Simulation summary

In5PAs2Sb2 [I-4m2], (100) surface, 8.8 Å film by r2SCAN meta-GGA -> surface energy σ 0.50 J m⁻²
oP10-chromium tetraboride (001) surface, 7.1-Å-thick slab by r²SCAN+rVV10 -> N(E) within ~0.2 eV of EF 0.254 states/eV per atom, spin polarization near EF -33.63 %, maximum atom-resolved spin moment 1.300 Bohr magnetons
MgYCu2 [Fm-3m], (110) surface, 9.3 Å film by HSE06 hybrid DFT -> N(E) within ~0.2 eV of EF 0.605 states/eV per atom
zinc telluride (10-10) surface [P63mc], 11.1-Å-thick slab by PET-OMat-S+D3(BJ) (machine-learned potential) -> surface energy σ 0.51 J m⁻² [expt.: ZnTe (F-43m): surface energy = 0.56 J/m² ((110) face, fracture energy, fracture experiments)]
ZrIrP [Pnma] by PET-OMat-S (machine-learned potential) (remark: without LO-TO splitting) -> maximum zone-center phonon frequency (no LO-TO splitting) 363 cm-1
TiNb2WAl12 [Cmm2], point defect Nb_Al^0 (next to 8 Al, 3 Nb and 1 W), 48 atoms/cell by HSE06 hybrid DFT -> N(E) within ~0.4 eV of EF 0.184 states/eV per atom
NiGeO3 [R-3] by DFT (PBEsol) -> total magnetic moment per atom 0.40 μB/atom
Cd3STe2 (100) surface [Imm2], 11.1-Å-thick slab by DFT-LDA -> CBM depth below vacuum 4.47 eV
KGeNO (100) surface [Pca21], 5.7-Å-thick slab by r2SCAN meta-GGA -> ionisation energy 4.34 eV
UNiO4 [Imma], neutral Ni-on-U antisite, 24-atom cell by TASK -> calculated energy separation between the highest filled and lowest empty states 0.000 eV
Ta5Pd [P4/mmm], point defect H_i^0, 24 atoms/cell by r²SCAN+SOC -> N(E) within ~0.4 eV of EF 0.865 states/eV per atom
wolframite-type indium vanadate [P2/c], point defect P_O (2-fold site), doped with 6.25% phosphorus by DFT (PBEsol) -> cell spin magnetic moment 1 Bohr magnetons, maximum atom-resolved spin moment 0.426 Bohr magnetons